DFT results

TaWSe3Te (P3m1, No. 156), applied [0001]–[1-100] shear of +1.5% by r²SCAN+rVV10 → density of states within about 0.2 eV of the Fermi level 0.493 states/eV per atom
TaRhPtZn (I-4m2, No. 119) by optB86b-vdW → volume 14.9 Å³ per atom
InVO4-III, applied [010]–[001] shear of +0.75% by r²SCAN → calculated band gap 3.60 eV
Ga2AlPSb2 (P3m1, No. 156), [1-100] axis strained uniaxially by +1.5% by r²SCAN → lattice constant a 4.235 Å, lattice constant c 10.28 Å, density 4.632 g/cm³, mean distance to the nearest neighbour 2.513 Å, shortest distance from P to its first shell of neighbours 2.360 Å, longest distance from P to its first shell of neighbours 2.545 Å
Mn2CoB2 (Cmmm) by r²SCAN → volume 9.2 Å³ per atom
MgZn4Se2Te3 (R3m, No. 160), [1-100] axis strained uniaxially by +1% by HSE (remark: without LO-TO splitting) → top optical phonon 300 cm⁻¹
HgSb2 (I4122) by GGA-PBEsol → density of states within about 0.2 eV of the Fermi level 0.259 states/eV per atom
FeAu2Cu (P4/mmm, No. 123) by HSE → density of states within about 0.2 eV of the Fermi level 0.311 states/eV per atom, spin polarisation near the Fermi level -21.71 %, largest spin moment on one atom 3.447 μB